DFT results

Q: What does HSE06 give for monoclinic K<sub>2</sub>SrZn<sub>2</sub>SeS<sub>3</sub> (Cm)?
A: The energy of mixing from K2SrZn2S4 and K2SrZn2Se4 in the C2/m structure is -2.716 meV/atom.

Q: What does r2SCAN give for monoclinic K<sub>2</sub>SrZn<sub>2</sub>Se<sub>3</sub>S (Cm) (remark: doubtful: the cell and its end members may not have kept one structure)?
A: The energy of mixing from K2SrZn2S4 and K2SrZn2Se4 in the C2/m structure is 8.408 meV/atom.